{"compound": "In2Ga3N2As3", "space_group": "#44", "system": "uniaxial [100] strain of -0.5%", "method": "PBE", "longest As–X distance (X = first-shell neighbor) [Å]": 2.603, "mean ε_trans [%]": 0.141}
{"compound": "Nb2AsP", "space_group": "#7", "system": "-1.5% (001) biaxial strain", "method": "PBE", "longest As–X distance (X = first-shell neighbor) [Å]": 2.599, "out-of-plane strain ε⊥ for the (001) orientation [%]": 1.536}
{"compound": "Ta2AsP", "space_group": "#44", "system": "-1.5% (001) biaxial strain", "method": "PBE", "longest As–X distance (X = first-shell neighbor) [Å]": 2.618, "out-of-plane strain ε⊥ for the (001) orientation [%]": 1.511}
{"compound": "thortveitite-type magnesium diarsenate", "system": "uniaxial [100] strain of -2%", "method": "PBE", "longest As–X distance (X = first-shell neighbor) [Å]": 1.738, "mean ε_trans [%]": 0.597}
{"compound": "In3PAsSb", "space_group": "#8", "system": "+2.25% (001) biaxial strain", "method": "PBE", "longest As–X distance (X = first-shell neighbor) [Å]": 2.726, "out-of-plane strain ε⊥ for the (001) orientation [%]": -1.958}
{"compound": "InAlAsBi", "space_group": "#25", "system": "-3% (100) biaxial strain", "method": "PBEsol", "longest As–X distance (X = first-shell neighbor) [Å]": 2.627, "out-of-plane strain ε⊥ for the (100) orientation [%]": 2.468}
{"compound": "NbWAsP3", "space_group": "#8", "system": "+1.2% (001) biaxial strain", "method": "PBEsol", "longest As–X distance (X = first-shell neighbor) [Å]": 2.883, "out-of-plane strain ε⊥ for the (001) orientation [%]": -0.976}
{"compound": "In8P3As5", "space_group": "Pm", "system": "-2% biaxial strain in the (001) plane", "method": "r2SCAN", "longest As–X distance (X = first-shell neighbor) [Å]": 2.640, "out-of-plane strain ε⊥ for the (001) orientation [%]": 1.187}
{"compound": "MnP-type FeAs", "space_group": "Pnma", "system": "+1.5% biaxial strain in the (100) plane", "method": "PBEsol", "longest As–X distance (X = first-shell neighbor) [Å]": 2.483, "out-of-plane strain ε⊥ for the (100) orientation [%]": -1.151}
{"compound": "Ga3PAs2", "space_group": "#44", "system": "uniaxial [001] strain of -1.5%", "method": "PBE", "longest As–X distance (X = first-shell neighbor) [Å]": 2.481, "mean ε_trans [%]": 0.456}
{"compound": "RbKAs2F12", "space_group": "#2", "system": "+1.6% (001) biaxial strain", "method": "PBEsol", "longest As–X distance (X = first-shell neighbor) [Å]": 1.757, "out-of-plane strain ε⊥ for the (001) orientation [%]": -1.111}
{"compound": "Al4PAsSb2", "space_group": "#8", "system": "-1% (100) biaxial strain", "method": "PBEsol", "longest As–X distance (X = first-shell neighbor) [Å]": 2.525, "out-of-plane strain ε⊥ for the (100) orientation [%]": 0.554}
{"compound": "InAlAsSb", "space_group": "#25", "system": "+3% (100) biaxial strain", "method": "PBE", "longest As–X distance (X = first-shell neighbor) [Å]": 2.738, "out-of-plane strain ε⊥ for the (100) orientation [%]": -1.709}
{"compound": "MnFeGaAs", "space_group": "#4", "system": "+0.75% (010) biaxial strain", "method": "PBEsol", "longest As–X distance (X = first-shell neighbor) [Å]": 2.999, "out-of-plane strain ε⊥ for the (010) orientation [%]": -0.594}
{"compound": "Ni4As3Bi", "space_group": "#25", "system": "uniaxial [100] strain of -1%", "method": "PBE", "longest As–X distance (X = first-shell neighbor) [Å]": 2.776, "mean ε_trans [%]": 0.407}
{"compound": "InB5As6", "space_group": "#38", "system": "P = 3 GPa", "method": "rev-vdW-DF2", "longest As–X distance (X = first-shell neighbor) [Å]": 2.082, "relative volume variation [%]": -8.480}